DFT results

DFT (r2SCAN) predicts that LaFe2SiC (Cmcm) has a shear modulus of 53 GPa and a Young's modulus of 138 GPa.